Computed values

GGA-PBEsol gives a neutral vacant palladium site (Va_Pd) (next to 4 Nb and 8 Pd) in tetragonal NbPd₆Zn (P4/mmm, #123) (32-atom cell, μi = μi(pure element)) a formation energy E_f of 2.12 eV.